Simulation summary

In experiments on LaCo2P2 (I4/mmm) at ambient pressure, the saturation moment per atom is 0.16 μB. With r2SCAN+SOC, we obtain for ThCr2Si2-type LaCo2P2 (at 6 GPa) a total magnetic moment per atom of 0.26 μB per atom.
With revTPSS, we obtain for YNi4Cu (space group F-43m) (remark: doubtful: it includes the strain energy of another functional's geometry) a heat of formation of -0.24 eV/atom.
Calculations on Li2SiF6 (space group P-31m) with DFT (PBEsol) yield a cell volume per atom of 9.2 Å³/atom.
Calculations on AlGaV2O8 (space group C2/m) with PET-OMAD-S (machine-learned potential) yield an isotropic shear modulus μ (Hill approximation) of 63.52 GPa, an E_VRH of 159.1 GPa, a maximum zone-centre vibrational frequency of the computational cell of 958.4 1/cm, a VRH Poisson's ratio of 0.252, a longitudinal acoustic velocity (polycrystalline average) of 6.873 km s⁻¹ and a vt (polycrystal) of 3.957 km s⁻¹.
With r2SCAN meta-GGA, we obtain for ZrTaB4 (space group P6/mmm) (periodic 2/2 multilayer) a density of 9.030 g/cc, a mean nearest-neighbour distance of 2.030 Å, a length of lattice vector a of 3.132 Å, a length of lattice vector c of 13.65 Å, an average distance from Zr to its 12 nearest neighbors of 2.537 Å and an average distance from Ta to its 12 nearest neighbors of 2.437 Å.
Calculations on Zn3Se2Te (space group I-4m2) with vdW-DF-C09 yield a cell volume per atom of 25.0 Å³/atom.
With HSE06 hybrid DFT, we obtain for CaCoS2O8 (space group C2/m) a calculated bandgap energy of 4.95 eV.
Calculations on Cs2SiCl5Br (space group I4mm) (at the lattice parameters of Cs2GeCl5Br) with SCAN yield a calculated bandgap energy of 3.33 eV.
With r2SCAN meta-GGA, we obtain for Cs3H2F (space group P-3m1) a cell volume per atom of 30.3 Å³/atom.
With SCAN, we obtain for ordered Sn0.25Si0.75 (space group P-4m2) (+3% [100] uniaxial strain) an elastic strain energy of 8.750 meV per atom and a stress along the uniaxial loading direction (positive for tension) of 3.940 GPa.
Calculations on ZrAl2 (space group P6/mmm) with HSE06 hybrid DFT (remark: doubtful) yield a mean carrier speed at the Fermi energy of 7.697 10⁵ m/s.
With DFT (PBEsol), we obtain for Sc2GaN3 (space group Pmmm) a Debye temperature from elastic constants of 783.4 K.
Calculations on MgZr2Ti (space group P4/mmm) with EAM (force field) yield a minimum optical phonon frequency ω_min at the Γ point (imaginary modes negative) of 92.37 1/cm.
With SevenNet-0 (machine-learned potential), we obtain for SrAu2In (space group R-3m) an isotropic shear modulus μ (Hill approximation) of 14.55 GPa, an E_VRH of 39.74 GPa, a c11 of 85.93 GPa, a c12 of 51.99 GPa, a c13 of 38.25 GPa and a c33 of 48.33 GPa.
With SOGGA, we obtain for MgBeSe2 (space group P-4m2) (remark: doubtful: the cell and its end members may not have kept one structure) an enthalpy of mixing ΔH_mix from the F-43m end members MgSe and BeSe of 70.66 meV per atom.
With DFT-LDA, we obtain for W2VMoC4 (space group R3m) (remark: doubtful: it includes the strain energy of another functional's geometry) a heat of formation of 0.00 eV/atom.
With r2SCAN+rVV10, we obtain for InFeF6 (space group P-1) (-1.5% uniaxial deformation along [11-20], cell otherwise fixed) a largest local magnetic moment (spin contribution) of 4.183 μ_B, an elastic strain energy of 0.584 meV per atom and a stress along the uniaxial loading direction (positive for tension) of -0.980 GPa.
With MACE-MPA-0 (machine-learned potential), we obtain for AgBiW2O8 (space group I-4) a minimum optical phonon frequency ω_min at the Γ point (imaginary modes negative) of 15.30 1/cm.
Calculations on GaNbO4 (space group F-43m) (+0.75% [110] uniaxial strain) with r2SCANh yield a calculated smallest valence-to-conduction band gap at the same k-point of 6.416 eV.
Calculations on TiZn2Si (space group P4/mmm) with MACE-MPA-0 (machine-learned potential) yield a heat of formation of -0.32 eV/atom.
With TM, we obtain for Zr3TiC (space group Pm-3m) a D(E) averaged from about 0.2 eV below to about 0.2 eV above EF of 1.280 states/eV per atom.
With MACE-MPA-0 (machine-learned potential), we obtain for In3AlNP3 (space group Cm) (remark: without LO-TO splitting) a highest-frequency Γ mode without LO–TO splitting of 487 1/cm.
Calculations on Cs3F2Br (space group P-3m1) (-1.5% biaxial strain in the (10-10) plane) with r2SCAN meta-GGA yield a length of lattice vector c of 11.13 Å, a density of 4.402 g/cc, a mean nearest-neighbour distance of 3.110 Å, a minimum first-shell distance around Cs of 3.027 Å, a d_max from Cs to its first coordination shell of 3.076 Å and a lattice strain Δd/d0 of the (10-10) planes of 1.721 %.
With DFT (PBEsol), we obtain for MgFeNi2C (space group P4/mmm) (-1.5% uniaxial deformation along [100], cell otherwise fixed) a total magnetic moment per atom of 0.02 μB per atom.